wurtzite-derived ZnSiN₂ (-0.5% biaxial strain in the (001) plane) was studied in PBE+D3(BJ)+U (remark: doubtful), where its hole effective mass mh* harmonically averaged over directions equals 1.276 m_0.
rock-salt KCl was studied in PBE, where its hole effective mass mh* harmonically averaged over directions equals 1.792 m_0.
Within LDA (VWN), Al₃As₂Sb in P3m1 is found to have a hole effective mass mh* harmonically averaged over directions of 0.214 m_0.
Within PBE, ZnPdO₂ in Pmna is found to have a hole effective mass mh* harmonically averaged over directions of 1.232 m_0, a Hill shear modulus of 34.21 GPa, a polycrystalline Young's modulus (Hill) of 94.95 GPa, a Poisson's ratio νH in the Hill approximation of 0.388 and an aggregate compressional wave velocity VP of 5.266 km/s.
Within PBE+D3(BJ), SiO2 in Fd-3m (+1.2% uniaxial strain along [001]) (remark: doubtful) is found to have a hole effective mass mh* harmonically averaged over directions of 1.433 m_0.
Cs₂RbYCl₆ in Fm3̄m was studied in PBE (remark: doubtful), where its hole effective mass mh* harmonically averaged over directions equals 3.030 m_0.
Within PBE, InGa2Al3Sb6 in P31m (-3.6% uniaxial strain along [0001], other dimensions held) (remark: doubtful: the gap is so narrow that the bands may be inverted) is found to have a hole effective mass mh* harmonically averaged over directions of 1.413 m_0.
Within r²SCAN, Hf₂SnO₆ in P3̄m1 is found to have a hole effective mass mh* harmonically averaged over directions of 0.965 m_0.
NaO in Immm (-1.2% biaxial strain in the (010) plane) was studied in PBE, where its hole effective mass mh* harmonically averaged over directions equals 2.857 m_0, its strain energy Es equals 1.426 meV/atom and its average in-plane stress (tensile positive) equals -1.206 GPa.
Within mBJ, BaSrTi₂O₆ in Imm2 (remark: doubtful) is found to have a hole effective mass mh* harmonically averaged over directions of 1.372 m_0.
LaScS₃ in Pnma was studied in PBEsol, where its hole effective mass mh* harmonically averaged over directions equals 0.417 m_0.
Within PBE, AlB₄N₅ in R3m (+2% biaxial strain in the (10-10) plane, other dimensions held) is found to have a hole effective mass mh* harmonically averaged over directions of 0.969 m_0.
CsRbHfI6 in F-43m was studied in PBEsol (remark: doubtful), where its hole effective mass mh* harmonically averaged over directions equals 0.786 m_0.
H₄MgZnO₄ in C2/m was studied in PBE+D3(BJ) (remark: doubtful), where its hole effective mass mh* harmonically averaged over directions equals 1.333 m_0.
cubic perovskite BaTiO₃ (+2.4% biaxial strain in the (001) plane) was studied in PBEsol (remark: doubtful), where its hole effective mass mh* harmonically averaged over directions equals 1.178 m_0.
Within r²SCAN, Rb₂PdCl₆ in Fm3̄m (on the lattice of Cs2PdCl6) (remark: doubtful) is found to have a hole effective mass mh* harmonically averaged over directions of 2.445 m_0.
ordered Cd₀.₅Zn₀.₅Te in P4̄m2 (-3% biaxial strain in the (001) plane, other dimensions held) was studied in PBE, where its hole effective mass mh* harmonically averaged over directions equals 0.170 m_0, its strain energy Es equals 17.81 meV/atom and its average in-plane stress (tensile positive) equals -2.938 GPa.
GaAlO3 in R3 (+3% biaxial strain in the (0001) plane) was studied in PBEsol, where its hole effective mass mh* harmonically averaged over directions equals 1.542 m_0, its strain energy Es equals 24.64 meV/atom and its average in-plane stress (tensile positive) equals 13.40 GPa.
Within PBEsol, MgZnSn₂O₆ in R3 (on the lattice of MgZnGe2O6) is found to have a hole effective mass mh* harmonically averaged over directions of 1.752 m_0.
Within PBE, Sr2PbHf3O9 in P4/mmm (+2.4% shear strain between [100] and [001]) is found to have a hole effective mass mh* harmonically averaged over directions of 1.671 m_0, a strain energy Es of 1.995 meV/atom and a shear stress τ of 1.878 GPa.
Mg2SnZnO4 in I4mm (at 2 GPa) was studied in PBEsol (remark: doubtful), where its hole effective mass mh* harmonically averaged over directions equals 1.453 m_0.
Within LDA, an isolated sheet of PbSnO₂ (+2% uniaxial strain in its plane, at right angles to a shortest lattice vector, other dimensions held) is found to have a hole effective mass mh* harmonically averaged over directions of 4.140 m_0, a strain energy Es of 1.662 meV/atom and a σ2D (uniaxial, tensile positive) of 0.714 N/m.
Within GLLB-SC, SrO₂ in I4/mmm (remark: doubtful) is found to have a hole effective mass mh* harmonically averaged over directions of 3.345 m_0.
HfZrN₂F₂ in P4̄m2 was studied in PBEsol, where its hole effective mass mh* harmonically averaged over directions equals 1.465 m_0, its Hill shear modulus equals 81.20 GPa, its polycrystalline Young's modulus (Hill) equals 217.2 GPa, its C11 equals 328.1 GPa and its C12 equals 237.0 GPa.
Within rSCAN, YScTa₂O₈ in P2 (remark: doubtful) is found to have a hole effective mass mh* harmonically averaged over directions of 2.622 m_0.
ordered Sc₀.₅Al₀.₅N in P4/mmm (+4.5% shear strain between [100] and [001]) was studied in SCAN, where its hole effective mass mh* harmonically averaged over directions equals 0.351 m_0, its strain energy Es equals 14.18 meV/atom and its shear stress τ equals 9.861 GPa.
Ta₂O₅ in Pmmn (-2.25% uniaxial strain along [010]) was studied in r²SCAN, where its hole effective mass mh* harmonically averaged over directions equals 2.231 m_0, its strain energy Es equals 5.646 meV/atom and its σ (uniaxial, tension positive) equals -5.788 GPa.
Within r²SCAN, MgCd2SnS4 in P3m1 (remark: doubtful) is found to have a hole effective mass mh* harmonically averaged over directions of 2.857 m_0.
Within PBE+D3(BJ), Ga₂AlAs₃ in P4̄m2 (+1.5% biaxial strain in the (110) plane) is found to have a hole effective mass mh* harmonically averaged over directions of 0.104 m_0.
Within LDA, ordered InCl₀.₅I₀.₅ in Amm2 is found to have a hole effective mass mh* harmonically averaged over directions of 0.319 m_0.